| crystal | symmetry | method | elastic Debye temperature [K] |
|---|---|---|---|
| ordered AgTe0.25S1.75 | #1 | r2SCAN | 181.4 |
| InK4I5 | #87 | PBEsol | 124.6 |
| NbSbP2O10 | #99 | SevenNet-0 (machine-learned potential) | 584.5 |
| Ga3V2Nb | #12 | PBEsol | 391.5 |
| Mg4RbSb3 | #123 | vdW-DF2 | 166.8 |
| Hf3SrBa2O9 | #164 | PBEsol | 486.1 |
| In4N3P | #8 | PBEsol | 323.2 |
| WVCN | #31 | PBEsol | 755.6 |
| MgSO4 | Cmcm | PBEsol | 614.2 |
| Cs3K2LiSb2 | R-3m | PBEsol | 132.8 |
| NiRuGe2 | #123 | PBEsol | 313.7 |
| Ni3PtAl4 | Pmmm | PBEsol | 419.4 |